{"formula": "(110) VNiGe surface", "sg": "No. 11", "case": "11.3 Å film", "xc": "GGA-PBEsol", "density of states within about 0.2 eV of the Fermi level [states/eV per atom]": 0.871}
{"formula": "BaHfF6", "sg": "No. 67", "xc": "vdW-DF-cx", "remark": "doubtful: it relaxed to a cell whose proportions differ from the given one's by over 8%", "energy of formation [eV per atom]": -4.21}
{"formula": "Pt5S5Se4Te", "sg": "No. 156", "case": "neutral interstitial O, 45-atom cell", "xc": "GFN1-xTB (tight binding)", "density of states within about 0.4 eV of the Fermi level [states/eV per atom]": 0.261}
{"formula": "(10-10) PdNiGe surface", "sg": "No. 189", "case": "16.1 Å film", "xc": "r2SCAN+rVV10", "density of states within about 0.2 eV of the Fermi level [states/eV per atom]": 0.342}